DFT results

## a bilayer of α-In2Se3 (fourfold side up) on α-In2Se3 (fourfold side down) sliding from AbBcA BaCcB to AbBcA CbAaC stacking, under a vertical pressure of 1 GPa, sites lettered from the bottom, anions in capitals
r²SCAN+rVV10 results
remark: not checked against measurements
magnitude of the electrostatic potential step across a lone α-In2Se3 layer on this lattice: 1.364 V
2D elastic constant C11 of one layer: 75.8 N/m
2D elastic constant C12 of one layer: 30.2 N/m